Computed values

* gaseous FeH, name: iron monohydride: B2GP-PLYP-D3(BJ)//ωB97X-D3(BJ) (remark: this method's mean absolute error is over its lab check's limit; spin-contaminated) adiabatic electron affinity (AEA) 0.86 eV
* gaseous BH(AsH3), name: (arsine)hydridoboron: B2GP-PLYP-D3(BJ)//ωB97X-D3(BJ) (remark: not checked against measurements; a ground state's spin is unsure; a species has a lower, rearranged form; the neutral has a lower form; this method's vertical and adiabatic electronic energies are in an impossible order, so at least one is poor) EA (adiabatic, to the rearranged anion) 3.74 eV
* gaseous TePh2, name: diphenyltellurium: r2SCAN-D4//ωB97X-D3(BJ) (remark: not checked against measurements; the ion is at best metastable) adiabatic electron affinity (AEA) 0.19 eV, anion VDE 1.51 eV
* gaseous Cr(CO)6, name: hexacarbonylchromium: ωB97M-V//ωB97X-D3(BJ) adiabatic electron affinity (AEA) 0.30 eV